Calculated properties

Crystal & Space group & Case & Method & Remark & Result \\
\hline
lithium zinc phosphate (LiZnPO$_4$) & I-4, No. 82 & point defect Ge$_{\mathrm{P}}$, 1 in 5 & DFT-LDA & - & total magnetization of the cell 1 μB; largest local magnetic moment (spin contribution) 0.179 μB \\
PtN2 & Pa-3 & Cr substituting for Pt, 1 in 8 & r2SCAN+SOC & doubtful: the moment doesn't fit the electron count, so bands are partly filled on this k-mesh & total magnetization of the cell 2.986 μB; largest local magnetic moment (spin contribution) 2.932 μB; largest absolute orbital contribution to an atom's magnetic moment 0.016 μB \\
SiN2 & Pa-3 & V substituting for Si, 1 in 16 & GGA-PBEsol & - & total magnetization of the cell 1 μB; largest local magnetic moment (spin contribution) 0.804 μB \\
Mg2SiO4 & P-3m1 & Ir substituting for Mg (site 1 of 2), 1 in 12 & GGA-PBEsol & - & total magnetization of the cell 0.999 μB; largest local magnetic moment (spin contribution) 0.781 μB \\